Calculated properties

Ag5FeF8 (space group R-3m) by PBE+U → energy of formation -1.61 eV per atom
KScNb2O6 (space group P4/mmm), pressure: 10 GPa by DFT (PBE) → lattice constant a 3.949 Å, lattice constant c 7.819 Å, density 4.983 g/cm³, mean distance to the nearest neighbour 2.113 Å, shortest distance from Sc to its first shell of neighbours 2.641 Å, longest distance from Sc to its first shell of neighbours 2.792 Å
B1 indium(III) nitride by DFT (LDA) → shear modulus (Hill average) 109.9 GPa, Young's modulus (Hill average) 276.4 GPa, elastic constant C11 307.0 GPa, elastic constant C12 131.1 GPa, elastic constant C44 127.6 GPa, Poisson's ratio (Hill average) 0.257
HgMg2S2Se (space group P3m1) by DFT (PBEsol) → computed smallest direct gap 0.984 eV